Within r²SCAN+rVV10, CsSbBr6 in #216 is found to have a V/N of 38.0 Å³/atom.
TlVF3 in #194 was studied in r²SCAN+rVV10, where its V/N equals 15.6 Å³/atom.
Y6NiCl10 in #2 was studied in r²SCAN+rVV10, where its V/N equals 26.7 Å³/atom.
Cs2HgSn in #1 was studied in r²SCAN, where its V/N equals 48.3 Å³/atom.
Within r²SCAN, CsPbBi in #15 is found to have a V/N of 59.5 Å³/atom.
Within r²SCAN, CaGdAgF6 in #174 is found to have a V/N of 12.9 Å³/atom.
GdPdPt2 in #123 was studied in r²SCAN, where its V/N equals 17.5 Å³/atom.
Within r²SCAN, ScRhF6 in #148 is found to have a V/N of 13.2 Å³/atom.